## ZrSSe (space group R3m), sheet, 3 layers
PBE+D3(BJ) results
⟨dNN⟩: 2.617 angstrom
height difference Δz between the highest and lowest atoms: 15.61 angstrom
average layer-to-layer distance: 6.175 angstrom

## CsCl-type CsI (space group Pm-3m), (110) surface, 6.6 Å film
DFT (PBE) results
EA: 1.61 eV
observed: CsI (Pm-3m): electron affinity = 0.1 eV

## barium gallium arsenide (BaGa2As2) (space group P21/c, no. 14), (010) slab, 15.2 Å thick film
PBE0@PBE results
calculated minimum vertical band gap: 1.886 eV

## titanium tantalum silicide (TiTaSi2) (space group Immm, no. 71), (100) slab, 8.9 Å thick film
r2SCAN meta-GGA results
remark: doubtful
average DOS within approximately ±0.2 eV of the Fermi level: 0.660 states/eV per atom